Calculated properties

Formula, Space group, Case, Theory, Remark, ΔE_sub [eV]
Ni2AuSn4, R-3m, "Zn_Ni defect, 1 in 8", WC, doubtful: it includes the strain energy of another functional's geometry, 0.84